Ni on Si's site in 3C-SiC in F-43m (charge +2) was studied in PBEsol (partly with r²SCAN force constants) + T-matrix (remark: not checked against measurements; the defect's scattering is probably a little low; a weak resonance can come from the cell's size; from a small supercell, whose images affect the defect strongly), where its frequency of resonant phonon scattering equals 5.9 THz.